Crystal & Case & Theory & Remark & Minimum S-Cu distance [Å] & Average atoms-in-molecules (AIM) charge of the S solutes [e] & Average Voronoi volume per S solute atom [Å³] \\
\hline
asymmetric Σ75 grain boundary (3 -4 0)/(2 -11 10) (52.2°) of Cu (fcc) with S at the interface & lowest-energy decoration found, 4.17 solute atoms per nm² & r2SCAN & the solute changed the boundary's structure; a lower structure may exist & 2.21 & -0.77 & 13.6 \\